Computed values

## ScBO₃ (Cmcm, #63), (110) face
r2SCAN meta-GGA results
surface formation energy: 0.8 J/m^2

## Fe₂CoSn intermetallic (Cmcm, #63)
r2SCAN meta-GGA results
largest atomic magnetic moment: 2.88 μ_B
μ0M: 1.53 T
absolute spin polarisation at the Fermi level: 29 %
ferromagnetic stabilization energy relative to the lowest competing magnetic order: 37 meV per magnetic atom

## Os₂TaAl intermetallic (Fm3̄m, #225), (221) face
r2SCAN meta-GGA results
workfunction: 4.6 eV

## Sr₄La₅In₅Ta₂O₂₄ (P1̄, #2), (011) face
r2SCAN meta-GGA results
surface formation energy: 1.1 J/m^2

## LiMgAlNb6O11 (P21/m)
r2SCAN meta-GGA results
mean atomic volume: 12 Å3/atom

## Ge2WO6 (Cmmm)
r²SCAN+rVV10 results
magnetization M: 0.0 μ_B/atom

## Rb₁₇Na₆InAl₈F₄₈ (Immm, #71)
r2SCAN meta-GGA results
magnetization M: 0.0 μ_B/atom

## Mg₅TeSe₃S (P2₁, #4)
DD-r²SCANH with spin-orbit coupling results
calculated VBM–CBM gap: 4.4 eV

## calcium hafnium antimonide (CaHfSb₂) (R3̄m, #166)
r2SCAN meta-GGA results
ρ: 6.85 g/cm3
cohesive energy of the solid: 4.30 eV/atom
density of states at the Fermi level: 0.176 per eV per atom

## Ge11Si6 (Imm2)
HSE06 hybrid DFT results
calculated VBM–CBM gap: 1.5 eV

## cobalt manganese oxide (CoMnO₂) (R3̄m, #166)
r2SCAN meta-GGA results
ΔEf: -1.5 eV/atom

## tungsten molybdenum selenide (WMoSe₄) (P6̄m2, #187)
r²SCAN+rVV10 results
bulk modulus K: 51 GPa